Relaxed structures from a DFT study of these cases:
- dicarbonyl(cyclopentadienyl)(ethyl)ruthenium adsorbed on a full inhibitor layer of acetic acid (bound by AcOH → C2H3O2* + ½ H2; 5.6 per nm²) on bare TiN(100)
- the reaction RuCpEt(CO)2 → Ru(C5H5)Et(CO)* + CO* (RuCpEt(CO)2 = dicarbonyl(cyclopentadienyl)(ethyl)ruthenium) at a full inhibitor layer of acetic acid (bound by AcOH → C2H3O2* + ½ H2; 5.6 per nm²) on bare TiN(100)
- the reaction RuCpEt(CO)2 → Ru(C5H5)(CO)2* + Et* (RuCpEt(CO)2 = dicarbonyl(cyclopentadienyl)(ethyl)ruthenium) at a full inhibitor layer of acetic acid (bound by AcOH → C2H3O2* + ½ H2; 5.6 per nm²) on bare TiN(100)
- the reaction [C2H3O2]* + RuCpEt(CO)2 → [C2H3O2]Ru(C5H5)Et(CO)* + CO (RuCpEt(CO)2 = dicarbonyl(cyclopentadienyl)(ethyl)ruthenium) at a full inhibitor layer of acetic acid (bound by AcOH → C2H3O2* + ½ H2; 5.6 per nm²) on bare TiN(100)
- dicarbonyl(cyclopentadienyl)(ethyl)ruthenium adsorbed on a full inhibitor layer of acetic acid (bound by AcOH → C2H3O2* + ½ H2; 5.6 per nm²), less one molecule per cell, on bare TiN(100)
- the reaction RuCpEt(CO)2 → Ru(C5H5)(CO)2* + Et* (RuCpEt(CO)2 = dicarbonyl(cyclopentadienyl)(ethyl)ruthenium) at a full inhibitor layer of acetic acid (bound by AcOH → C2H3O2* + ½ H2; 5.6 per nm²), less one molecule per cell, on bare TiN(100)
- the reaction RuCpEt(CO)2 → Ru(C5H5)Et(CO)* + CO* (RuCpEt(CO)2 = dicarbonyl(cyclopentadienyl)(ethyl)ruthenium) at a full inhibitor layer of acetic acid (bound by AcOH → C2H3O2* + ½ H2; 5.6 per nm²), less one molecule per cell, on bare TiN(100)
- the reaction [C2H3O2]* + RuCpEt(CO)2 → [C2H3O2]Ru(C5H5)Et(CO)* + CO (RuCpEt(CO)2 = dicarbonyl(cyclopentadienyl)(ethyl)ruthenium) at a full inhibitor layer of acetic acid (bound by AcOH → C2H3O2* + ½ H2; 5.6 per nm²), less one molecule per cell, on bare TiN(100)

They can include metastable forms and reference structures, such as a clean host or a free molecule. Learned potentials proposed many of the starting structures, and made any amorphous part.

A slab (C27H37N80O20RuTi80), relaxed in r2SCAN+rVV10 with the first 80 atoms held:
245
Lattice="13.3585 0 0 0 13.3585 0 0 0 30" pbc="T T F"
N 0 0 6
N 6.679 0 6
Ti 4.676 0.668 6
Ti 11.355 0.668 6
N 2.672 1.336 6
N 9.351 1.336 6
Ti 0.668 2.004 6
Ti 7.347 2.004 6
N 5.343 2.672 6
N 12.023 2.672 6
Ti 3.34 3.34 6
Ti 10.019 3.34 6
N 1.336 4.008 6
N 8.015 4.008 6
Ti 6.011 4.676 6
Ti 12.691 4.676 6
N 4.008 5.343 6
N 10.687 5.343 6
Ti 2.004 6.011 6
Ti 8.683 6.011 6
N 0 6.679 6
N 6.679 6.679 6
Ti 4.676 7.347 6
Ti 11.355 7.347 6
N 2.672 8.015 6
N 9.351 8.015 6
Ti 0.668 8.683 6
Ti 7.347 8.683 6
N 5.343 9.351 6
N 12.023 9.351 6
Ti 3.34 10.019 6
Ti 10.019 10.019 6
N 1.336 10.687 6
N 8.015 10.687 6
Ti 6.011 11.355 6
Ti 12.691 11.355 6
N 4.008 12.023 6
N 10.687 12.023 6
Ti 2.004 12.691 6
Ti 8.683 12.691 6
Ti 0 0 8.112
Ti 6.679 0 8.112
N 4.676 0.668 8.112
N 11.355 0.668 8.112
Ti 2.672 1.336 8.112
Ti 9.351 1.336 8.112
N 0.668 2.004 8.112
N 7.347 2.004 8.112
Ti 5.343 2.672 8.112
Ti 12.023 2.672 8.112
N 3.34 3.34 8.112
N 10.019 3.34 8.112
Ti 1.336 4.008 8.112
Ti 8.015 4.008 8.112
N 6.011 4.676 8.112
N 12.691 4.676 8.112
Ti 4.008 5.343 8.112
Ti 10.687 5.343 8.112
N 2.004 6.011 8.112
N 8.683 6.011 8.112
Ti 0 6.679 8.112
Ti 6.679 6.679 8.112
N 4.676 7.347 8.112
N 11.355 7.347 8.112
Ti 2.672 8.015 8.112
Ti 9.351 8.015 8.112
N 0.668 8.683 8.112
N 7.347 8.683 8.112
Ti 5.343 9.351 8.112
Ti 12.023 9.351 8.112
N 3.34 10.019 8.112
N 10.019 10.019 8.112
Ti 1.336 10.687 8.112
Ti 8.015 10.687 8.112
N 6.011 11.355 8.112
N 12.691 11.355 8.112
Ti 4.008 12.023 8.112
Ti 10.687 12.023 8.112
N 2.004 12.691 8.112
N 8.683 12.691 8.112
Ti 4.673 0.674 10.222
N 9.354 1.333 10.214
Ti 0.679 1.999 10.218
Ti 7.366 1.99 10.234
N 5.347 2.672 10.247
N 12.02 2.672 10.25
Ti 3.337 3.351 10.22
Ti 6.019 4.674 10.213
Ti 12.695 4.694 10.24
Ti 2.001 6.013 10.228
Ti 8.686 6.002 10.226
Ti 11.359 7.344 10.227
Ti 4.664 7.357 10.224
Ti 0.668 8.687 10.23
Ti 7.344 8.67 10.222
Ti 3.34 10.025 10.235
Ti 10.013 10.016 10.221
Ti 6.012 11.353 10.215
Ti 12.694 11.36 10.217
Ti 2.012 12.697 10.223
N 0 0.002 10.253
Ti 11.335 0.652 10.257
N 2.676 1.343 10.252
Ti 10.003 3.334 10.255
N 1.332 4.009 10.26
N 8.015 4 10.259
N 4.009 5.349 10.252
N 10.688 5.34 10.265
N 0.003 6.684 10.262
N 6.675 6.676 10.253
N 2.667 8.021 10.263
N 9.351 8.008 10.254
N 5.342 9.352 10.257
N 12.021 9.352 10.258
N 1.339 10.692 10.259
N 8.013 10.682 10.252
N 4.01 12.025 10.258
N 10.684 12.017 10.258
Ti 8.686 12.697 10.256
N 6.68 13.357 10.256
Ti 12.024 2.679 12.237
N 6.011 4.675 12.245
N 6.01 11.354 12.247
N 12.691 11.358 12.245
N 4.669 0.703 12.286
Ti 9.361 1.303 12.339
N 0.647 1.996 12.292
N 7.342 1.98 12.287
N 3.364 3.362 12.291
N 2.016 5.991 12.293
N 8.653 5.99 12.299
N 4.658 7.378 12.288
N 11.378 7.361 12.291
N 7.353 8.642 12.282
N 0.654 8.721 12.299
N 9.989 9.992 12.279
N 8.666 12.648 12.35
N 2.039 12.716 12.28
Ti 13.347 0.003 12.371
N 11.387 0.658 12.368
Ti 2.675 1.36 12.36
Ti 5.36 2.677 12.351
N 10.027 3.355 12.371
Ti 1.34 4.004 12.374
Ti 8.014 3.993 12.37
N 12.691 4.67 12.378
Ti 4.011 5.346 12.356
Ti 10.68 5.34 12.39
Ti 0.004 6.678 12.382
Ti 6.668 6.664 12.359
Ti 2.661 8.034 12.38
Ti 9.342 7.996 12.36
Ti 5.343 9.354 12.369
Ti 12.025 9.357 12.371
N 3.342 10.031 12.365
Ti 1.34 10.707 12.377
Ti 8.012 10.68 12.365
Ti 4.016 12.039 12.372
Ti 10.691 12.006 12.376
Ti 6.671 13.352 12.368
C 9.533 1.046 14.442
O 2.58 1.694 14.393
O 5.656 2.836 14.386
O 1.516 3.676 14.399
O 7.689 3.8 14.399
O 4.303 5.554 14.378
O 10.511 5.705 14.408
O 6.317 6.551 14.387
O 0.317 6.866 14.389
O 9.478 7.702 14.385
O 2.327 7.872 14.393
O 5.694 9.489 14.388
O 11.808 9.643 14.384
O 7.721 10.459 14.378
O 1.226 11.067 14.378
O 10.788 11.64 14.37
O 4.319 12.271 14.393
O 0.229 13.078 14.375
O 6.345 13.242 14.387
C 5.252 6.164 14.95
C 11.155 10.574 14.943
C 0.861 12.14 14.944
C 2.117 2.719 14.969
C 6.675 3.298 14.969
C 10.006 6.716 14.978
C 1.313 7.383 14.972
C 6.736 9.918 14.96
C 5.296 12.835 14.966
O 9.782 0.794 15.538
H 12.335 3.324 15.926
H 9.706 3.875 16.037
H 9.814 9.773 16.303
C 2.336 2.836 16.45
C 5.074 6.489 16.404
H 4.501 7.42 16.444
C 6.833 9.755 16.449
C 10.722 10.379 16.36
C 1.25 12.324 16.376
H 2.33 12.494 16.38
C 5.192 13.065 16.445
C 6.715 3.233 16.469
C 10.004 6.733 16.479
C 1.307 7.39 16.472
H 4.594 0.612 16.585
H 3.333 3.267 16.587
H 7.405 8.841 16.638
H 7.425 2.453 16.753
C 11.709 3.236 16.802
H 9.117 6.193 16.822
H 1.854 6.506 16.811
H 0.288 7.332 16.85
H 1.817 8.275 16.848
H 10.471 11.328 16.822
H 0.736 13.174 16.813
H 2.318 1.856 16.924
H 5.739 2.992 16.882
H 1.605 3.507 16.898
C 10.313 3.572 16.88
H 7.085 4.176 16.872
H 4.497 5.714 16.907
H 10.878 6.214 16.867
H 6.031 6.648 16.894
H 9.955 7.75 16.854
H 5.847 9.647 16.895
H 11.471 9.841 16.938
H 7.376 10.59 16.891
H 4.671 12.239 16.927
H 6.174 13.221 16.888
H 1.049 11.42 16.95
Ru 10.568 1.38 17.487
H 8.593 12.978 17.543
C 11.542 13.289 18.022
C 12.104 2.812 18.094
H 8.022 1.136 18.234
C 9.874 3.405 18.207
C 8.838 0.405 18.271
H 13.09 2.48 18.381
O 12.212 12.459 18.485
H 8.871 3.566 18.572
C 10.963 2.883 18.977
H 9.663 12.38 19.732
C 8.922 13.179 19.67
H 10.967 2.695 20.039
H 7.961 12.763 19.998
H 9.209 0.58 20.403

A slab (C27H37N80O20RuTi80), relaxed in r2SCAN+rVV10 with the first 80 atoms held:
245
Lattice="13.3585 0 0 0 13.3585 0 0 0 30" pbc="T T F"
N 0 0 6
N 6.679 0 6
Ti 4.676 0.668 6
Ti 11.355 0.668 6
N 2.672 1.336 6
N 9.351 1.336 6
Ti 0.668 2.004 6
Ti 7.347 2.004 6
N 5.343 2.672 6
N 12.023 2.672 6
Ti 3.34 3.34 6
Ti 10.019 3.34 6
N 1.336 4.008 6
N 8.015 4.008 6
Ti 6.011 4.676 6
Ti 12.691 4.676 6
N 4.008 5.343 6
N 10.687 5.343 6
Ti 2.004 6.011 6
Ti 8.683 6.011 6
N 0 6.679 6
N 6.679 6.679 6
Ti 4.676 7.347 6
Ti 11.355 7.347 6
N 2.672 8.015 6
N 9.351 8.015 6
Ti 0.668 8.683 6
Ti 7.347 8.683 6
N 5.343 9.351 6
N 12.023 9.351 6
Ti 3.34 10.019 6
Ti 10.019 10.019 6
N 1.336 10.687 6
N 8.015 10.687 6
Ti 6.011 11.355 6
Ti 12.691 11.355 6
N 4.008 12.023 6
N 10.687 12.023 6
Ti 2.004 12.691 6
Ti 8.683 12.691 6
Ti 0 0 8.112
Ti 6.679 0 8.112
N 4.676 0.668 8.112
N 11.355 0.668 8.112
Ti 2.672 1.336 8.112
Ti 9.351 1.336 8.112
N 0.668 2.004 8.112
N 7.347 2.004 8.112
Ti 5.343 2.672 8.112
Ti 12.023 2.672 8.112
N 3.34 3.34 8.112
N 10.019 3.34 8.112
Ti 1.336 4.008 8.112
Ti 8.015 4.008 8.112
N 6.011 4.676 8.112
N 12.691 4.676 8.112
Ti 4.008 5.343 8.112
Ti 10.687 5.343 8.112
N 2.004 6.011 8.112
N 8.683 6.011 8.112
Ti 0 6.679 8.112
Ti 6.679 6.679 8.112
N 4.676 7.347 8.112
N 11.355 7.347 8.112
Ti 2.672 8.015 8.112
Ti 9.351 8.015 8.112
N 0.668 8.683 8.112
N 7.347 8.683 8.112
Ti 5.343 9.351 8.112
Ti 12.023 9.351 8.112
N 3.34 10.019 8.112
N 10.019 10.019 8.112
Ti 1.336 10.687 8.112
Ti 8.015 10.687 8.112
N 6.011 11.355 8.112
N 12.691 11.355 8.112
Ti 4.008 12.023 8.112
Ti 10.687 12.023 8.112
N 2.004 12.691 8.112
N 8.683 12.691 8.112
Ti 4.672 0.675 10.222
N 9.355 1.332 10.213
Ti 0.679 2 10.22
Ti 7.364 1.99 10.235
N 5.348 2.672 10.247
N 12.021 2.671 10.249
Ti 3.339 3.35 10.219
Ti 6.019 4.673 10.212
Ti 12.695 4.693 10.241
Ti 2.001 6.014 10.226
Ti 8.685 6.001 10.225
Ti 11.359 7.344 10.227
Ti 4.665 7.358 10.223
Ti 0.666 8.686 10.231
Ti 7.345 8.672 10.222
Ti 3.34 10.025 10.235
Ti 10.014 10.016 10.222
Ti 6.012 11.353 10.216
Ti 12.693 11.359 10.219
Ti 2.01 12.699 10.223
N -0.001 0.002 10.254
Ti 11.339 0.651 10.254
N 2.675 1.344 10.254
Ti 10.003 3.335 10.25
N 1.333 4.009 10.259
N 8.015 4 10.258
N 4.01 5.349 10.251
N 10.688 5.34 10.261
N 0.003 6.684 10.262
N 6.675 6.677 10.253
N 2.667 8.021 10.261
N 9.351 8.008 10.255
N 5.342 9.353 10.257
N 12.021 9.352 10.258
N 1.338 10.692 10.256
N 8.013 10.682 10.252
N 4.009 12.026 10.256
N 10.684 12.017 10.26
Ti 8.686 12.695 10.254
N 6.679 13.356 10.256
Ti 12.023 2.675 12.236
N 6.011 4.674 12.245
N 6.009 11.354 12.246
N 12.69 11.357 12.25
N 4.668 0.704 12.284
Ti 9.361 1.31 12.321
N 0.647 1.997 12.301
N 7.341 1.981 12.285
N 3.369 3.362 12.282
N 2.017 5.994 12.289
N 8.654 5.989 12.297
N 4.659 7.378 12.287
N 11.378 7.361 12.292
N 7.354 8.643 12.284
N 0.655 8.719 12.299
N 9.989 9.992 12.285
N 2.035 12.717 12.286
Ti 13.35 0 12.366
N 11.377 0.661 12.377
Ti 2.672 1.36 12.366
Ti 5.362 2.676 12.354
N 10.026 3.346 12.372
Ti 1.34 4.008 12.373
Ti 8.013 3.993 12.372
N 12.692 4.669 12.383
Ti 4.014 5.348 12.353
Ti 10.681 5.338 12.379
Ti 0.005 6.681 12.382
Ti 6.67 6.666 12.359
Ti 2.661 8.034 12.375
Ti 9.343 7.995 12.362
Ti 5.342 9.356 12.369
Ti 12.021 9.359 12.37
N 3.341 10.031 12.366
Ti 1.342 10.707 12.366
Ti 8.014 10.677 12.364
Ti 4.011 12.038 12.368
Ti 10.688 12.006 12.378
N 8.671 12.655 12.356
Ti 6.67 13.348 12.366
O 2.609 1.725 14.4
O 5.655 2.841 14.395
O 1.597 3.732 14.382
O 7.688 3.805 14.397
O 4.305 5.559 14.378
O 10.518 5.689 14.399
O 6.319 6.557 14.386
O 0.32 6.86 14.395
O 9.477 7.683 14.387
O 2.331 7.868 14.394
O 5.694 9.5 14.39
O 11.813 9.651 14.387
O 7.722 10.469 14.375
O 1.211 11.043 14.385
O 10.793 11.651 14.39
O 4.297 12.271 14.387
O 0.203 13.05 14.383
O 6.323 13.24 14.381
C 9.213 1.092 14.483
C 2.25 2.807 14.95
C 5.25 6.178 14.947
C 6.672 3.318 14.975
C 10.008 6.694 14.971
C 1.321 7.376 14.973
C 6.732 9.942 14.96
C 11.206 10.603 14.963
C 0.767 12.073 14.961
C 5.267 12.846 14.957
H 12.124 4.119 15.432
O 9.05 0.867 15.582
H 12.837 1.516 15.684
H 3.642 3.58 16.281
C 12.481 3.632 16.332
C 2.686 3.056 16.361
C 5.069 6.533 16.394
H 4.665 7.55 16.409
C 10.923 10.458 16.428
C 5.154 13.116 16.428
H 4.791 0.784 16.53
C 12.835 2.265 16.464
C 6.703 3.285 16.478
C 10.067 6.733 16.469
C 1.301 7.385 16.474
C 6.813 9.814 16.454
H 10.032 9.829 16.512
C 0.919 12.169 16.452
H 10.964 7.293 16.749
H 7.243 8.833 16.672
H 1.622 12.98 16.661
H 7.262 2.397 16.785
H 1.415 6.356 16.824
H 0.331 7.745 16.82
H 2.835 2.124 16.902
H 5.7 3.221 16.894
H 1.978 3.7 16.878
H 7.229 4.158 16.861
H 10.143 5.727 16.874
H 4.355 5.87 16.877
H 6.023 6.537 16.919
H 9.203 7.256 16.876
H 2.102 8.002 16.873
H 5.821 9.857 16.9
H 11.745 9.947 16.929
H 7.467 10.578 16.87
H 1.298 11.238 16.865
H 10.714 11.42 16.889
H 4.439 12.443 16.896
H 13.321 12.434 16.904
H 6.131 13.055 16.906
C 12.655 4.289 17.585
H 9.341 3.551 17.698
C 13.166 2.053 17.834
H 12.486 5.336 17.779
Ru 11.101 2.694 17.89
H 0.114 1.119 18.278
C 10.488 1.019 18.351
C 13.063 3.306 18.537
O 10.243 13.273 18.611
C 9.631 3.676 18.825
H 9.794 4.747 18.988
H 8.292 2.109 19.494
H 13.302 3.471 19.575
H 7.602 3.738 19.61
C 8.525 3.153 19.705
H 8.832 3.221 20.752

A slab (C27H37N80O20RuTi80), relaxed in r2SCAN+rVV10 with the first 80 atoms held:
245
Lattice="13.3585 0 0 0 13.3585 0 0 0 30" pbc="T T F"
N 0 0 6
N 6.679 0 6
Ti 4.676 0.668 6
Ti 11.355 0.668 6
N 2.672 1.336 6
N 9.351 1.336 6
Ti 0.668 2.004 6
Ti 7.347 2.004 6
N 5.343 2.672 6
N 12.023 2.672 6
Ti 3.34 3.34 6
Ti 10.019 3.34 6
N 1.336 4.008 6
N 8.015 4.008 6
Ti 6.011 4.676 6
Ti 12.691 4.676 6
N 4.008 5.343 6
N 10.687 5.343 6
Ti 2.004 6.011 6
Ti 8.683 6.011 6
N 0 6.679 6
N 6.679 6.679 6
Ti 4.676 7.347 6
Ti 11.355 7.347 6
N 2.672 8.015 6
N 9.351 8.015 6
Ti 0.668 8.683 6
Ti 7.347 8.683 6
N 5.343 9.351 6
N 12.023 9.351 6
Ti 3.34 10.019 6
Ti 10.019 10.019 6
N 1.336 10.687 6
N 8.015 10.687 6
Ti 6.011 11.355 6
Ti 12.691 11.355 6
N 4.008 12.023 6
N 10.687 12.023 6
Ti 2.004 12.691 6
Ti 8.683 12.691 6
Ti 0 0 8.112
Ti 6.679 0 8.112
N 4.676 0.668 8.112
N 11.355 0.668 8.112
Ti 2.672 1.336 8.112
Ti 9.351 1.336 8.112
N 0.668 2.004 8.112
N 7.347 2.004 8.112
Ti 5.343 2.672 8.112
Ti 12.023 2.672 8.112
N 3.34 3.34 8.112
N 10.019 3.34 8.112
Ti 1.336 4.008 8.112
Ti 8.015 4.008 8.112
N 6.011 4.676 8.112
N 12.691 4.676 8.112
Ti 4.008 5.343 8.112
Ti 10.687 5.343 8.112
N 2.004 6.011 8.112
N 8.683 6.011 8.112
Ti 0 6.679 8.112
Ti 6.679 6.679 8.112
N 4.676 7.347 8.112
N 11.355 7.347 8.112
Ti 2.672 8.015 8.112
Ti 9.351 8.015 8.112
N 0.668 8.683 8.112
N 7.347 8.683 8.112
Ti 5.343 9.351 8.112
Ti 12.023 9.351 8.112
N 3.34 10.019 8.112
N 10.019 10.019 8.112
Ti 1.336 10.687 8.112
Ti 8.015 10.687 8.112
N 6.011 11.355 8.112
N 12.691 11.355 8.112
Ti 4.008 12.023 8.112
Ti 10.687 12.023 8.112
N 2.004 12.691 8.112
N 8.683 12.691 8.112
Ti 4.677 0.669 10.212
Ti 11.359 0.685 10.239
Ti 0.638 2.016 10.234
Ti 7.36 2.001 10.216
N 5.348 2.671 10.237
N 12.02 2.672 10.244
Ti 3.34 3.345 10.207
Ti 6.016 4.677 10.204
Ti 12.679 4.657 10.243
N 4.007 5.351 10.247
Ti 1.995 6.016 10.225
Ti 8.687 5.996 10.227
N 6.678 6.678 10.249
Ti 11.364 7.341 10.23
Ti 4.666 7.359 10.218
Ti 0.666 8.693 10.226
Ti 7.348 8.675 10.22
Ti 3.338 10.024 10.232
Ti 10.013 10.008 10.217
Ti 6.009 11.352 10.213
Ti 12.685 11.359 10.221
Ti 2.009 12.701 10.221
Ti 8.687 12.686 10.233
N 0.001 0.003 10.26
N 2.665 1.345 10.257
N 9.355 1.33 10.269
Ti 10.041 3.326 10.253
N 1.333 4.01 10.263
N 8.024 4 10.265
N 10.687 5.339 10.269
N -0.001 6.675 10.265
N 2.666 8.021 10.259
N 9.352 8.004 10.256
N 5.342 9.353 10.254
N 12.02 9.351 10.257
N 1.337 10.694 10.256
N 8.013 10.683 10.254
N 4.007 12.026 10.255
N 10.684 12.023 10.26
N 6.682 13.356 10.251
N 3.382 3.36 12.243
N 6.01 4.677 12.23
N 6.009 11.354 12.238
N 12.688 11.357 12.248
N 11.36 0.644 12.322
N 4.668 0.701 12.272
N 0.65 2.002 12.316
N 7.345 1.979 12.264
Ti 5.35 2.672 12.339
Ti 4.021 5.354 12.348
N 2.019 5.999 12.284
N 8.652 5.987 12.302
N 4.657 7.379 12.278
N 11.379 7.361 12.293
N 7.355 8.644 12.278
N 0.654 8.719 12.297
N 9.988 9.995 12.279
N 2.037 12.72 12.282
N 8.672 12.665 12.344
Ti 9.336 1.31 12.382
Ti 2.685 1.356 12.364
N 10.014 3.339 12.364
Ti 1.351 4.015 12.373
Ti 7.996 3.994 12.391
N 12.697 4.667 12.376
Ti 10.674 5.343 12.387
Ti 0.008 6.692 12.381
Ti 6.676 6.669 12.355
Ti 2.659 8.028 12.377
Ti 9.343 7.997 12.37
Ti 5.335 9.358 12.367
Ti 12.018 9.362 12.373
N 3.342 10.031 12.36
Ti 1.343 10.701 12.37
Ti 8.01 10.674 12.371
Ti 4.012 12.042 12.375
Ti 10.675 12.003 12.378
Ti 6.674 13.349 12.362
Ti 13.356 13.352 12.372
Ti 12.045 2.681 12.618
O 5.603 2.827 14.328
O 1.785 3.81 14.344
O 2.692 1.757 14.371
O 7.603 3.844 14.381
O 4.318 5.572 14.367
O 10.545 5.715 14.394
O 6.32 6.584 14.373
O 0.321 6.854 14.382
O 9.506 7.705 14.379
O 2.332 7.856 14.392
O 5.685 9.482 14.369
O 11.839 9.678 14.381
O 7.712 10.443 14.36
O 1.244 11.042 14.381
O 10.817 11.674 14.361
O 4.316 12.263 14.378
O 0.231 13.041 14.362
O 6.339 13.231 14.354
O 9.169 1.225 14.455
H 11.473 1.513 14.691
C 11.932 2.506 14.702
C 2.395 2.862 14.917
H 11.129 3.223 14.922
C 6.569 3.373 14.946
C 5.249 6.217 14.936
C 6.744 9.871 14.945
C 0.839 12.097 14.949
C 10.103 6.751 14.965
C 1.333 7.338 14.97
C 11.308 10.674 14.962
C 5.308 12.807 14.952
H 0.446 1.856 15.539
C 9.277 1.338 15.641
C 12.97 2.505 15.797
H 13.344 3.51 16
C 2.807 3.097 16.336
H 3.527 3.916 16.322
H 4.489 7.565 16.331
C 6.488 3.429 16.427
C 5.034 6.617 16.363
C 10.339 6.899 16.436
C 6.888 9.617 16.41
C 1.127 12.274 16.407
C 5.249 12.975 16.438
C 1.357 7.253 16.466
H 7.485 8.705 16.508
C 11.238 10.673 16.454
H 2.046 12.865 16.472
H 4.558 0.439 16.643
H 11.102 7.672 16.56
H 12.54 2.095 16.718
H 1.808 6.293 16.732
H 10.273 10.244 16.742
H 3.257 2.211 16.774
H 7.177 2.657 16.817
H 5.481 3.224 16.774
H 6.846 4.389 16.792
H 11.256 11.694 16.834
H 6.228 13.226 16.842
H 1.946 3.414 16.922
H 4.421 5.889 16.89
H 10.69 5.969 16.876
H 5.979 6.776 16.876
H 9.437 7.25 16.936
H 0.345 7.27 16.865
H 1.963 8.052 16.889
H 5.92 9.453 16.876
H 12.036 10.066 16.879
H 7.429 10.427 16.889
H 1.298 11.316 16.892
H 4.842 12.078 16.904
H 0.329 12.835 16.89
Ru 9.412 1.498 17.443
H 11.434 3.744 17.451
H 8.872 4.458 17.597
C 8.893 13.111 17.636
O 8.564 12.014 17.857
C 10.701 3.302 18.105
C 9.333 3.681 18.184
C 10.926 2.242 19.021
C 8.693 2.859 19.148
H 11.865 1.748 19.212
H 7.66 2.91 19.454
C 9.68 1.96 19.653
H 9.51 1.196 20.397
